cubic CSi in F-43m, cubic, S substituting for C at the (110) antiphase boundary, after sliding sideways from the ideal structure, charge 0; r²SCAN (remark: the charge may not stay on the guest); nearest-neighbour distance of S at the site closest to the fault plane 1.795 Å; dNN(S) far from the fault 2.203 Å; relaxation volume at a bulk-like site far from the fault plane 9.6 Å³
hexagonal Co in P6_3/mmc, hexagonal, substitutional S solute on the Co site at the core of a basal-slip ⟨a⟩ edge dislocation, Burgers vector 1/3⟨11-20⟩, line along ⟨1-100⟩, glide plane (0001), one defect per 8.7 Å of line; RPBE; nearest-neighbor distance of S in the bulk 2.51 Å; Löwdin atomic charge on S (bulk) -0.44 e; Hirshfeld-projected atomic moment of sulfur at a bulk site, away from the dislocation 0.08 μB
hexagonal GaN in P6_3mc, hexagonal, N-site S at a c-type TSD, Burgers vector [0001], line along [0001], lowest core structure found, one defect per 10.4 Å of line; r²SCAN; nearest-neighbor distance of S in bulk, q = +1 2.26 Å; net charge on the sulfur atom from Löwdin population analysis, for the bulk defect with total charge +1 -0.09 e
cubic W in Im-3m, cubic, substitutional S on the W site at the 1/2⟨111⟩ edge dislocation, Burgers vector 1/2⟨111⟩, line along ⟨112⟩, glide plane (110), one defect per 7.7 Å of line; PBEsol; dNN(S) at the dislocation core 2.35 Å; Löwdin Q(S), core site 0.12 e; distance of the lowest-energy site from the dislocation core centre 0.2 Å; percentage excess in Voronoi volume at its preferred site in the pristine core -3.0 %
cubic AsGa in F-43m, cubic, S substituting for As at the Ga core of a 30° Shockley partial, Burgers vector 1/6⟨112⟩, line along ⟨110⟩, glide plane (111), core structure: glide set, with its core atoms paired along the line, one defect per 16.0 Å of line; r²SCAN; nearest-neighbor distance of S in bulk, q = +1 2.49 Å; net charge on the sulfur atom from Löwdin population analysis, for the bulk defect with total charge +1 -0.10 e
Ru in P63/mmc, interstitial S at the prismatic ⟨a⟩ edge dislocation, Burgers vector 1/3⟨11-20⟩, line along [0001], glide plane (1-100), one defect per 8.5 Å of line; PBEsol; nearest-neighbor distance of S in the bulk 2.09 Å; Löwdin atomic charge on S (bulk) 0.46 e
cubic Ir in Fm-3m, cubic, substitutional S on the Ir site at the 1/2⟨110⟩ edge dislocation, Burgers vector 1/2⟨110⟩, line along ⟨112⟩, glide plane (111), one defect per 9.4 Å of line; PBEsol; nearest-neighbor distance of S in the bulk 2.36 Å; Löwdin atomic charge on S (bulk) 0.05 e
Mo in Im-3m, interstitial S at the 1/2⟨111⟩ screw dislocation, Burgers vector 1/2⟨111⟩, line along ⟨111⟩, one defect per 8.1 Å of line; PBEsol; nearest-neighbor distance of S in the bulk 2.14 Å; Löwdin atomic charge on S (bulk) 0.30 e